Q: What does PBEsol ΔSCF on r²SCAN+rVV10 geometries give for a surface Ta atom (bonded to H and 5 N; 0.5 Å below the adsorbate-free surface's top heavy atom) beside reacted HF (split into F (on Ta) and H (on Ta)) on clean, distorted cubic TaN(100) surface (coverage 0.65 per nm²) (remark: its lab check passed, but had no case like this; the thin slab distorts; the surface is metastable, as it has a lower form; the slab is probably too thin, so it may be 0.4 eV off; its calibration, in a metal, may not carry over; other products may be lower)?
A: The core-level Ta 4f7/2 binding energy (from the Fermi level, calibrated to one measured line) is 23.53 eV.